Computed values

Calculations on cesium copper sulfide (CsCuS2) (No. 63) with PBEsol yield an enthalpy of formation of -0.60 eV/atom.
Calculations on HgZnS2 (R3m) with MS2 (remark: doubtful: it includes the strain energy of another functional's geometry) yield an enthalpy of formation of -0.45 eV/atom.
Calculations on Ag2CuIn intermetallic (No. 25) with WC (remark: doubtful: it includes the strain energy of another functional's geometry) yield an enthalpy of formation of 0.05 eV/atom.
With PBEsol, we obtain for tantalum niobium chromium phosphide (Ta2NbCrP4) (No. 31) ((2,2) superlattice) (remark: doubtful: it includes the strain energy of another functional's geometry) an enthalpy of formation of -0.87 eV/atom.
Calculations on copper rhodium nitride (Cu3RhN) (No. 221) with BLYP yield an enthalpy of formation of 0.26 eV/atom.
With r²SCAN, we obtain for barium nickel palladium arsenide (BaNiPdAs2) (No. 11) ((1,1) superlattice) (remark: doubtful: it includes the strain energy of another functional's geometry) an enthalpy of formation of -0.75 eV/atom.
Calculations on Al2As2Ga2PSb (No. 38) ((1,1) superlattice) with PBE yield an enthalpy of formation of -0.33 eV/atom.
Calculations on ordered Ga0.5Al0.5Sb (No. 8) with PBEsol yield an enthalpy of formation of -0.11 eV/atom.
Calculations on Ag5CuInSn intermetallic (No. 25) ((1,1) superlattice) with PET-MAD-S 1.6 (machine-learned potential) yield an enthalpy of formation of 0.03 eV/atom.
With PBEsol, we obtain for ErThAu2 (Pmma) (1 + 1 superlattice) an enthalpy of formation of -0.76 eV/atom.
With PBE, we obtain for La2Pt2SiGe (Pmm2) (2 + 2 superlattice) an enthalpy of formation of -1.13 eV/atom.
With SevenNet-l3i5 (machine-learned potential), we obtain for Hg2SSe2TeZn2 (No. 156) ((3,3) superlattice) an enthalpy of formation of -0.37 eV/atom.
Calculations on Mg2RbAgF6 (P4/mmm) (1 + 1 superlattice) with PET-MAD-S 1.6+D3(BJ) (machine-learned potential) yield an enthalpy of formation of -3.20 eV/atom.
With PBEsol, we obtain for CdMgZn2Se2S2 (P3m1) (4 + 4 superlattice) an enthalpy of formation of -0.81 eV/atom.
With rev-vdW-DF2, we obtain for niobium tungsten chromium arsenide (NbW2CrAs2) (No. 99) (remark: doubtful: it includes the strain energy of another functional's geometry) an enthalpy of formation of -0.04 eV/atom.
Calculations on Br6Cs2GeSn (No. 123) ((2,2) superlattice) with PET-MAD-S 1.6 (machine-learned potential) yield an enthalpy of formation of -1.41 eV/atom.
Calculations on AlAs2Bi2GaIn2 (No. 25) ((1,1) superlattice) with PBEsol yield an enthalpy of formation of -0.06 eV/atom.
With LDA, we obtain for SSeZr (No. 24) (remark: doubtful: it includes the strain energy of another functional's geometry) an enthalpy of formation of -1.12 eV/atom.
Calculations on SSe2Sn4Te (No. 47) with LAK (remark: doubtful: it includes the strain energy of another functional's geometry) yield an enthalpy of formation of -0.23 eV/atom.
With PBE, we obtain for iron manganese cobalt boride (Fe2MnCoB4) (No. 6) ((1,1) superlattice) an enthalpy of formation of -0.39 eV/atom.
Calculations on Li3PS2Se2 (No. 111) ((2,2) superlattice) with WC (remark: doubtful: it includes the strain energy of another functional's geometry) yield an enthalpy of formation of -0.84 eV/atom.
With PBEsol, we obtain for MnNi3Al4 intermetallic (No. 123) an enthalpy of formation of -0.57 eV/atom.
Calculations on BInNSb (No. 160) with PBE yield an enthalpy of formation of 0.14 eV/atom.
With rev-vdW-DF2, we obtain for Ge4SSe2Te (Pm) an enthalpy of formation of -0.22 eV/atom.